Computed values

LaPt₂Sb₂ (P4/nmm)
functional: r2SCAN
ρλ product along the least favorable axis: 47.8 ×10⁻¹⁶ Ω m²

ordered LaNi₂Sn₀.₅Ge₁.₅ (P4̄m2)
functional: r2SCAN
ρλ product along the least favorable axis: 19.7 ×10⁻¹⁶ Ω m²

Fe₄Ni₃Pt₄ (Immm)
functional: r2SCAN
ρλ product along the least favorable axis: 24.4 ×10⁻¹⁶ Ω m²
spin polarization P of the electric current: 58 %

Hf2Zn2Al (Cmmm)
functional: r2SCAN
ρλ product along the least favorable axis: 27.1 ×10⁻¹⁶ Ω m²

TiNi₁₄Sn (P4/mmm)
functional: r2SCAN
ρλ product along the least favorable axis: 15.3 ×10⁻¹⁶ Ω m²
spin polarization P of the electric current: 31 %

Ca2RuZn6 (P-3m1)
functional: r2SCAN
ρλ product along the least favorable axis: 19.5 ×10⁻¹⁶ Ω m²

Ta₃Mo₂ (I4/mmm)
functional: r2SCAN
ρλ product along the least favorable axis: 9.53 ×10⁻¹⁶ Ω m²

Ba₂Rh₂Si (C2/c)
functional: r2SCAN
ρλ product along the least favorable axis: 43.6 ×10⁻¹⁶ Ω m²